Simulation summary

CaRh2GeP (I4mm), (100) surface, 4.0 Å film / r2SCAN+D3(BJ) / surface energy: 1.68 J/m2